Relaxed structures from a DFT study of the recoil ejection of F from the surface of initially bare diamond(100), with symmetric dimers (2×1), then modified (added F: 7.9 per nm²)

They can include metastable forms, forms that only their symmetry keeps from distorting, and reference structures, such as a clean host or a free molecule. Many lattices were held, and may come from another functional. Learned potentials proposed many of the starting structures, and made any amorphous part.

A slab (128 C, 8 F and 16 H atoms), relaxed in r2SCAN with the first 64 atoms held:
152
Lattice="10.0616 0 0 0 10.0616 0 0 0 22.4" pbc="T T F"
H 0.001 0.067 2
H 2.516 0.067 2
H 5.032 0.066 2
H 7.547 0.067 2
H 0.001 2.549 2.038
H 2.516 2.549 2.038
H 5.032 2.549 2.038
H 7.547 2.549 2.038
H 0 5.096 2.001
H 2.516 5.096 2.001
H 5.031 5.096 2.001
H 7.546 5.096 2.001
H 0 7.579 2.038
H 2.516 7.579 2.038
H 5.031 7.579 2.038
H 7.546 7.579 2.038
C 0.001 0.481 3.013
C 2.516 0.481 3.013
C 5.032 0.481 3.013
C 7.547 0.481 3.013
C 0.001 2.103 3.038
C 2.516 2.103 3.038
C 5.032 2.103 3.038
C 7.547 2.103 3.038
C 0.001 5.511 3.013
C 2.516 5.511 3.014
C 5.031 5.511 3.014
C 7.547 5.511 3.014
C 0 7.133 3.038
C 2.516 7.133 3.038
C 5.031 7.133 3.038
C 7.547 7.133 3.038
C 1.258 0.115 3.818
C 3.774 0.115 3.818
C 6.289 0.115 3.818
C 8.805 0.115 3.818
C 1.258 5.146 3.818
C 3.774 5.146 3.818
C 6.289 5.146 3.818
C 8.804 5.146 3.818
C 1.258 2.451 3.853
C 3.774 2.451 3.853
C 6.289 2.451 3.853
C 8.805 2.451 3.853
C 1.258 7.481 3.852
C 3.774 7.481 3.853
C 6.289 7.481 3.853
C 8.804 7.481 3.853
C 1.258 3.819 4.641
C 3.774 3.819 4.641
C 6.289 3.819 4.641
C 8.804 3.819 4.641
C 1.258 8.85 4.641
C 3.774 8.85 4.641
C 6.289 8.85 4.641
C 8.804 8.85 4.641
C 1.258 1.255 4.829
C 3.774 1.255 4.829
C 6.289 1.255 4.829
C 8.805 1.255 4.829
C 1.258 6.286 4.829
C 3.774 6.286 4.83
C 6.289 6.286 4.83
C 8.804 6.286 4.83
C 0.001 3.816 5.574
C 2.516 3.82 5.562
C 5.031 3.816 5.574
C 7.547 3.82 5.562
C 2.516 8.847 5.573
C 7.547 8.847 5.573
C 0.001 8.851 5.561
C 5.031 8.851 5.561
C 0.001 1.262 5.687
C 2.516 1.258 5.677
C 5.031 1.262 5.687
C 7.547 1.258 5.677
C 0 6.289 5.677
C 2.516 6.292 5.687
C 5.031 6.289 5.677
C 7.547 6.292 5.687
C 2.516 2.563 6.435
C 7.547 2.563 6.435
C 0.001 7.594 6.435
C 5.031 7.594 6.435
C 0.001 2.561 6.468
C 5.031 2.561 6.469
C 2.516 7.591 6.468
C 7.547 7.591 6.468
C 0.001 0.013 6.589
C 2.516 0.013 6.589
C 5.031 0.013 6.589
C 7.547 0.013 6.589
C 0.001 5.044 6.589
C 2.516 5.043 6.589
C 5.031 5.044 6.589
C 7.547 5.043 6.589
C 1.287 2.564 7.3
C 3.745 2.564 7.3
C 6.318 2.564 7.3
C 8.776 2.564 7.3
C 1.23 7.594 7.3
C 3.802 7.594 7.3
C 6.26 7.594 7.3
C 8.833 7.594 7.3
C 1.259 0.013 7.523
C 3.773 0.013 7.523
C 6.289 0.013 7.523
C 8.804 0.013 7.523
C 1.258 5.044 7.523
C 3.774 5.044 7.523
C 6.289 5.044 7.524
C 8.805 5.044 7.523
C 1.269 1.37 8.316
C 3.763 1.37 8.316
C 6.3 1.37 8.316
C 8.793 1.37 8.316
C 1.269 3.715 8.34
C 3.763 3.715 8.34
C 6.3 3.715 8.341
C 8.793 3.715 8.34
C 1.247 6.4 8.316
C 3.785 6.4 8.316
C 6.278 6.4 8.316
C 8.816 6.4 8.316
C 1.247 8.746 8.341
C 3.785 8.746 8.341
C 6.278 8.746 8.341
C 8.816 8.746 8.341
C 5.031 1.85 8.991
C 0.001 1.85 8.991
C 0.001 3.223 9.006
C 5.031 3.224 9.006
C 2.516 6.881 8.991
C 7.547 6.88 8.991
C 2.516 8.254 9.006
C 7.547 8.254 9.006
C 2.516 1.725 9.123
C 7.547 1.725 9.123
C 2.516 3.347 9.14
C 7.547 3.347 9.14
C 0.001 6.756 9.124
C 5.031 6.756 9.124
C 0 8.377 9.14
C 5.031 8.377 9.14
F 2.518 1.194 10.391
F 7.549 1.194 10.391
F 2.518 3.852 10.417
F 7.549 3.852 10.417
F 0 6.227 10.392
F 5.031 6.227 10.392
F 0 8.88 10.418
F 5.031 8.88 10.418
